When a single gas-phase pair of neutral Nb and Os atoms (lowest-energy electronic solution found, head-on encounter, energy as E_CM) is calculated with scalar-relativistic LDA (remark: not checked against measurements), the distance of closest approach at 300 eV is 0.940 Å, the distance of closest approach at 1000 eV is 0.713 Å and the distance of closest approach at 3000 eV is 0.524 Å. We ran optB88-vdW//rev-vdW-DF2 on the reaction Al(C2H5)2F* → Al(C2H5)2* + F* on Al-terminated RuAl(100) (remark: this method puts whole depositions too far uphill) and found that its ΔE of reaction with adsorbates at infinite separation is 0.78 eV.